Compound; Symmetry; Method; Superconducting temperature by anisotropic Eliashberg theory in r2SCAN [K]
hexagonal BaTh3As4; P6_3/mmc; anisotropic Eliashberg theory in r2SCAN; 0.0